When KYVCl6 (P-31c, #163) is calculated with r2SCAN+U+rVV10, the average on-site plus induced spin moment μs per V is 3 Bohr magnetons.